Calculated properties

Q: What does r2SCAN+rVV10 give for the band of the Si-H stretch of SiH3 bonded to Si (2 modes per cell) at the reacting site after the step Si2H6(g) → Si2H5* + H* (at two bonded surface atoms (bare Ge and bare Ge)) on otherwise H-passivated (110) surface of Si (1.3 nm² cell) (remark: the product may have lower forms)?
A: The minimum harmonic wavenumber among the band's modes is 2194 cm-1, the harmonic wavenumber of the highest mode in the band is 2215 cm-1, the harmonic vibrational frequency for an electric field normal to the surface is 2197 cm-1 and the harmonic frequency ω as probed by a surface-parallel IR field is 2213 cm-1.

Q: What does r2SCAN+rVV10 give for the band of the Si-O stretch of OH bonded to Si (mixed with the motion of the slab's own bonds; 2 modes per cell) at the reacting site after the step O-H* + O-SiMe2(NMe2)* → (O)2SiMe2* + HNMe2 (earlier: SiMe2(NMe2)2 binds at O-H and loses NMe2 as HNMe2) on amorphous SiO₂ surface model (OH coverage = 4.1 nm⁻²) (1.5 nm² cell) (remark: such values missed their lab check in r2SCAN+rVV10; one small patch, and a learned potential made the glass; the product may have lower forms)?
A: The minimum harmonic wavenumber among the band's modes is 964 cm-1 and the harmonic wavenumber of the highest mode in the band is 984 cm-1.

Q: What does r2SCAN+rVV10 give for the band of the C-H stretch of CH2 bonded to C and N (the highest in wavenumber of 3 such; 2 modes per cell) at the reacting site after the step Hf(NEtMe)4 → Hf(NEtMe)3* + NEtMe* on bare β-Si3N4(0001) (1.5 nm² cell) (remark: such values missed their lab check in r2SCAN+rVV10; the product may have lower forms)?
A: The minimum harmonic wavenumber among the band's modes is 3095 cm-1 and the harmonic wavenumber of the highest mode in the band is 3126 cm-1.

Q: What does r2SCAN+rVV10 give for the band of the bend of OH bonded to Al (mixed with the antisymmetric Al-O stretch of OH bonded to three Al; bend of OH bonded to three Al; 7 modes per cell) on OH-terminated α-Al₂O₃(0001) with 5.1 terminal OH nm⁻² and 5.1 bridging OH nm⁻² (1.4 nm² cell) (remark: such values missed their lab check in r2SCAN+rVV10)?
A: The minimum harmonic wavenumber among the band's modes is 629 cm-1 and the harmonic wavenumber of the highest mode in the band is 665 cm-1.

Q: What does r2SCAN+rVV10 give for the band of the antisymmetric C-H stretch of CH3 bonded to Si (6 modes per cell) at the reacting site after the step Si-H* + SiMe3(NMe2) → Si-SiMe3* + HNMe2 on H/4H-SiC(0001) (1 ML, Si on-top sites) (1.0 nm² cell) (remark: the product may have lower forms)?
A: The minimum harmonic wavenumber among the band's modes is 3094 cm-1 and the harmonic wavenumber of the highest mode in the band is 3130 cm-1.

Task: estimate the r2SCAN+rVV10 result for the band of the bend of OH bonded to two Hf (the 3rd highest in wavenumber of 3 such; 2 modes per cell) at the reacting site before the step O-H* + SiMe3(NMe2) → O-SiMe3* + HNMe2 on hydroxylated monoclinic HfO2(001), with 7.6 bridging OH per nm² (1.1 nm² cell) (remark: such values missed their lab check in r2SCAN+rVV10; less sure, as it couples to atoms that were held).
Answer: minimum harmonic wavenumber among the band's modes 625 cm-1 and harmonic wavenumber of the highest mode in the band 636 cm-1

Task: estimate the r2SCAN+rVV10 result for the band of the Zn-S stretch of SH bonded to Zn (2 modes per cell) on H₂S/zb-ZnS(110) (one molecule per top-layer Zn, 1/3 dissociated into SH and H) (1.2 nm² cell).
Answer: minimum harmonic wavenumber among the band's modes 300 cm-1 and harmonic wavenumber of the highest mode in the band 306 cm-1

Task: estimate the r2SCAN+rVV10 result for the band of the scissor of NH2 bonded to Al (6 modes per cell) on (101̄0) face of AlN whose topmost Al atoms each carry one NH₂ and whose topmost N atoms each carry one H (0.9 nm² cell).
Answer: minimum harmonic wavenumber among the band's modes 1560 cm-1 and harmonic wavenumber of the highest mode in the band 1593 cm-1